Computed values

With r2SCAN, we obtain for ordered Ag3In0.5Al0.5 in P4/mmm, tetragonal a mean Bader atomic volume of silver of 18.3 Å3, a mean Bader atomic volume of indium of 18.2 Å3 and a mean Bader atomic volume of aluminum of 12.1 Å3.
With r2SCAN, we obtain for Pd3GaBi2 in Cmc21, orthorhombic a real part of the dielectric constant at a wavelength of 633 nm of -9.1 and an imaginary permittivity ε″ at 633 nm of 20.